DFT results

AgCO3 (C2/m) by optB86b-vdW → density 4.42 g/cm³, energy above competing phases 84 meV/atom